First-principles data

compound, space group, method, result
HfSeTe, P21/m, HSE03, computed bandgap energy 0.15 eV
CaScCu2Ge2, P-3m1, MACE-MPA-0 (machine-learned potential), isotropic shear modulus μ (Hill approximation) 44.86 GPa; VRH-averaged elastic modulus E 110.2 GPa; c11 169.8 GPa; c12 45.24 GPa; c13 33.50 GPa; c33 82.61 GPa